r2SCAN meta-GGA gives the bound vacancy–oxygen pair in cubic Al in Fm-3m, #225 (vacancies in thermal equilibrium, O2 partial pressure of 1 bar, neglecting compound formation) (remark: not checked against measurements; beyond the dilute limit, so only a formal value) a log10 of the solubility in O atoms per host atom (100 °C) of 35.1, a log10 of the solubility in O atoms per host atom (400 °C) of 17.7 and a log10 of the solubility in O atoms per host atom (800 °C) of 9.8.
r2SCAN meta-GGA predicts that N on O's site in ZrSiO4 in I41/amd (in its lowest form at each charge) (remark: not checked against measurements) has a lowest principal value of the elastic dipole (positive if it expands the crystal) (charge -1, Fermi level at the valence band top) of 3.3 eV, a middle principal value of the elastic dipole (positive if it expands the crystal) (charge -1, Fermi level at the valence band top) of 4.3 eV and a highest principal value of the elastic dipole (positive if it expands the crystal) (charge -1, Fermi level at the valence band top) of 7.3 eV.
PBE0-D3(BJ)//ωB97X-D3(BJ) predicts that the gas-phase dissociative electron attachment e⁻ + V(O)Me → VMe⁻ + O (remark: not checked against measurements) has a thermochemical threshold energy at 0 K of 5.66 eV.
HSE06 hybrid DFT predicts that the fluorine-vacancy pair (F(O)–V(Al)) in sapphire (Al2O3) (charge 0, spin 1, about C1 symmetry, nucleus: Al with 6 O at 1.84 to 2.00 Å, 1.87 Å from the atom with the most spin) (remark: the isotropic part lacks core polarization) has a principal ²⁷Al hyperfine value (smallest in size) of -8.87 MHz, a principal ²⁷Al hyperfine value (middle in size) of -10.3 MHz and a principal ²⁷Al hyperfine value (largest in size) of -10.9 MHz.